Computed values

* bixbyite In2O3 (Ia-3), Y on In's site, charge +1, spin 1/2, on the In site with 6 O at a mean 2.19 Å, about C2 symmetry, nucleus: In with 6 O at 2.16 to 2.24 Å, 2.24 Å from the atom with the most spin, mean of 2 alike: DD-PBE0 on HSE06 geometries (remark: the isotropic part lacks core polarization) isotropic ¹¹⁵In hyperfine coupling a -51.6 MHz, axial ¹¹⁵In hyperfine coupling b (A∥ = a + 2b) -1.04 MHz
* indium gallium zinc oxide (P2/m, monoclinic), Hf incorporated on the In sublattice adjacent to a missing In atom, Ga and Zn ordered in rows, charge -1, spin 1/2, on the In site with 6 O at a mean 2.19 Å and the In site with 6 O at a mean 2.19 Å, about C1 symmetry, nucleus: In with 6 O at 2.14 to 2.22 Å, 5.07 Å from the atom with the most spin: PBEsol on HSE06 geometries (remark: the isotropic part lacks core polarization) isotropic ¹¹⁵In hyperfine coupling a -5.48 MHz, axial ¹¹⁵In hyperfine coupling b (A∥ = a + 2b) 0.22 MHz